Calculated properties

Crystal, Symmetry, Theory, Field gradient Vzz (Mg) [×10²¹ V/m²], Field gradient's asymmetry (Mg), Quadrupole coupling size (Mg) [MHz], Highest NQR line (Mg) [MHz], Field gradient Vzz (Zr) [×10²¹ V/m²], Field gradient's asymmetry (Zr)
Mg-Zr-Pd-Zn compound MgZrPd4Zn2, P4/mmm, r2SCAN, 0.22, 0.00, 1.08, 0.324, 3.43, 0.00